Calculated properties

| Crystal | Space group | Case | Functional | Remark | Result |
|---|---|---|---|---|---|
| La₃Ru₂ | R-3c | neutral Arᵢ center, 30-atom host supercell | MS1 | doubtful: the cells may differ in a second way, such as a distortion that only some of them made, so their differences needn't come from the stated change | density of states within about 0.4 eV of the Fermi level 0.575 states/eV per atom |
| Sr₃MnSnO₇ | I4mm | - | BEEF-vdW | not the ground state | density of states within about 0.4 eV of the Fermi level 0.335 states/eV per atom; spin polarisation near the Fermi level 50.04 %; largest spin moment on one atom 2.688 μB |
| In3B3P5As | P3m1 | Cd substituting for In (site 2 of 3), 1 in 9 | r²SCAN | - | density of states within about 0.4 eV of the Fermi level 0.108 states/eV per atom |
| RhMn₃Te₈ | R-3m | - | rVV10 | - | density of states within about 0.4 eV of the Fermi level 0.536 states/eV per atom; spin polarisation near the Fermi level 4.74 %; shear modulus (Hill average) 12.08 GPa; Young's modulus (Hill average) 32.28 GPa; elastic constant C11 61.48 GPa; elastic constant C12 21.48 GPa |
| Ti₆PtSn₂ | P-62m | neutral Pt(Ti) center (14-fold site), 27-atom host supercell | rev-vdW-DF2 | - | density of states within about 0.4 eV of the Fermi level 1.091 states/eV per atom |
| LaTiGe₃ | P6₃/mmc | Y(La) center, sublattice concentration 1/6 | r²SCAN | - | density of states within about 0.4 eV of the Fermi level 0.284 states/eV per atom |
| Ba₂CuO₃ | Immm | Pd(Cu) center, sublattice concentration 1/5 | LDA | - | density of states within about 0.4 eV of the Fermi level 0.140 states/eV per atom |
| Ti3SiC | Cmcm | Zr substituting for Ti (14-fold site), 1 in 18 | HSE06 | - | density of states within about 0.4 eV of the Fermi level 0.437 states/eV per atom |